Calculated properties

crystal & space group & method & remark & formation energy [eV per atom] \\
\hline
Mo$_2$PtCu intermetallic & No. 99 & PET-OMat-S (machine-learned potential) & - & 0.0 \\
titanium molybdenum nitride (TiMoN) & No. 160 & LDA & - & -1.1 \\
Nb$_2$InC MAX phase & - & PET-MAD-S 1.6 (machine-learned potential) & - & -0.5 \\
tantalum hafnium carbide (TaHf$_2$C$_3$) & No. 164 & PET-OMat-S (machine-learned potential) & - & -0.9 \\
WGeC2 & P3m1 & RPBE & doubtful: it includes the strain energy of another functional's geometry & 0.6 \\
tungsten tantalum carbide (WTaC$_2$) & No. 44 & PBE & - & -0.2 \\
magnesium zinc selenide (MgZnSe$_2$) & No. 156 & PET-MAD-S 1.6+D3(BJ) (machine-learned potential) & - & -1.1 \\
niobium arsenide (NbAs$_2$) & No. 12 & rev-vdW-DF2 & - & -0.5 \\
ZrMo intermetallic & No. 221 & PET-OMat-S (machine-learned potential) & - & 0.1 \\
NbRuGa$_2$ intermetallic & No. 119 & PBEsol & - & -0.2 \\
lanthanum ruthenium silicide (LaRu$_2$Si$_2$) & No. 139 & PBEsol & - & -0.9 \\
VNb$_2$CN$_2$ & No. 139 & PET-MAD-S 1.6 (machine-learned potential) & - & -1.0 \\